First-principles data

| formula | symmetry | case | theory | result |
|---|---|---|---|---|
| Al2PBr3 | P21/m | - | r2SCAN+rVV10 | formation energy from the elements -0.97 eV/atom |
| LiMgSb | P4/nmm | - | r2SCAN meta-GGA | net spin moment 0.00 μ_B/atom |
| LaBi$_3$ | Pm$\bar{3}$m | - | DFT (PBEsol) | logarithmic average frequency of the Eliashberg function α²F(ω) with spin-orbit effects 5.7 meV; clean-limit London penetration depth with spin-orbit coupling 54 nm; intrinsic coherence length ξ$_0$ (SOC included) 82 nm; Fermi-surface variation of the superconducting energy gap Δ, spin-orbit interaction included 12 %; electron–phonon coupling constant times mean square phonon energy, including spin–orbit coupling 53 meV² |
| (NO$_2$)H$_3$F$_4$ | Cm | - | rev-vdW-DF2 | average volume per atom 13.4 Å^3/atom |
| Ba$_2$ScVO$_6$ | Fm$\bar{3}$m | - | r2SCAN+rVV10 | net spin moment 0.00 μ_B/atom |
| Nb$_3$Ir | Pm$\bar{3}$n | - | r2SCAN meta-GGA | electrical resistivity due to phonon scattering at 300 K in the direction of highest conductivity, calculated with r²SCAN 30.12 micro-ohm cm; resistivity anisotropy ρ$_{max}$/ρ$_{min}$ (r2SCAN) 1; phonon contribution to the resistivity at 77 K (Ziman formula, r2SCAN meta-GGA) 4.30 micro-ohm cm; phonon-limited temperature coefficient of resistivity α (r2SCAN, 300 K) 0.37 % per K; τ$_{Drude}$ (300 K, r2SCAN) 9.4 fs; r2SCAN plasma frequency 4.15 eV |
| Ca$_8$Si$_{19}$O$_{40}$F$_{12}$ | P1 | - | r2SCAN meta-GGA | formation energy from the elements -3.28 eV/atom |
| ThOs$_2$Si$_2$ | I4/mmm | - | r2SCAN meta-GGA | formation energy from the elements -0.83 eV/atom |
| Tl$_2$PbP$_4$O$_{12}$ | I$\bar{4}$ | - | r2SCAN meta-GGA | D$_{calc}$ 5.21 g/cc; energy relative to competing phases -7 meV atom⁻¹; atomisation energy per atom 4.96 eV/atom |
| Li$_2$CaSiO$_4$ | I$\bar{4}$2m | - | HSE06 hybrid DFT | calculated minimum direct band gap 7.72 eV |
| Cd$_3$SbI$_3$ | Pm | - | HSE06 hybrid DFT | calculated band gap 1.59 eV |
| LiCa$_2$AgP$_2$ | Pnma | - | r2SCAN meta-GGA | formation energy from the elements -1.01 eV/atom |
| SrTi2SnO6 | R3m | - | r2SCAN meta-GGA | D$_{calc}$ 5.37 g/cc; energy relative to competing phases 67 meV atom⁻¹; atomisation energy per atom 6.09 eV/atom |
| MgTi$_2$O$_3$ | R$\bar{3}$m | temperature: 300 | Boltzmann equation in PET-OMAD (on a structure that the potential relaxed and DFT didn't) | average κ$_L$ at 300 K (MLIP, BTE) 24.10 W/m-K; lattice contribution to the thermal conductivity at 300 K, maximum over all directions (Boltzmann transport, machine-learnt potential) 28.80 W/m-K; Boltzmann-transport lattice thermal conductivity κ$_l$ along the poorest-conducting direction at 300 K from a machine-learned force field 14.7 W/m-K; κ$_L$ anisotropy (max/min) at 300 K from the phonon BTE with an ML potential 1.96; mean phonon thermal conductivity κ$_{ph}$ at 300 K for isotopically pure material (Boltzmann transport, machine-learned force field) 26.50 W/m-K; MLIP-BTE average phonon linewidth normalized by frequency at 300 K 0.6 % |
| CsCl2F | P4/mmm | - | r2SCAN+rVV10 | bulk modulus B$_0$ 22 GPa |
| BaHgO$_2$ | R$\bar{3}$m | - | G0W0 with spin-orbit coupling | calculated band gap 4.56 eV |